DFT results

Compound, Space group, Case, Theory, Remark, Formation enthalpy [eV]
Fe2ZrO5, Cmcm, "neutral O vacancy (next to 2 Fe and 1 Zr), 48-atom cell, from the pure elements", r2SCAN, -, 4.40
NiN2S2, "C2/m, no. 12", "neutral nitrogen vacancy (V_N), 35-atom cell, μi = μi(pure element)", r2SCAN, doubtful: it includes the strain energy of another functional's geometry, 2.63